| formula | case | method | remark | lower bound on log₁₀(r_Cu,ox/r_SiO2) for oxidized Cu at 150 °C | lower bound on log₁₀(r_Cu,ox/r_SiO2) for oxidized Cu at 250 °C | lower bound on log₁₀(r_Cu,ox/r_SiO2) for oxidized Cu at 350 °C | upper limit of log10 of the uptake rate on oxidized Cu over that on SiO2 at 150 °C | upper limit of log10 of the uptake rate on oxidized Cu over that on SiO2 at 250 °C | upper limit of log10 of the uptake rate on oxidized Cu over that on SiO2 at 350 °C |
|---|---|---|---|---|---|---|---|---|---|
| native copper oxide, modeled as Cu2O(100) with 5.6 bridging OH groups per nm², versus amorphous SiO2 with 4.1 OH groups per nm² | initial uptake of tricarbonyl(1,3-cyclohexadiene)ruthenium with no inhibitor, under 10 Pa of precursor | transition-state theory on r²SCAN+rVV10 (no better than guessing on published processes) | this method missed its lab check on sticking probabilities; first steps on ideal surfaces, not a film's selectivity; one patch of a glass that a learned potential made; the limits are for a further step that takes 1 s or no time; the slab has a lower form; this approach missed its lab check on selectivity; uptake on SiO2 may be too low | -6.2 | -4.5 | -3.6 | 1.6 | 4.1 | 3.5 |